Calculated properties

[PW91] orthorhombic ordered Hf0.25Zr0.25Ti0.5N [Pmmm]: DOS within ~0.2 eV of EF = 0.397 states/eV per atom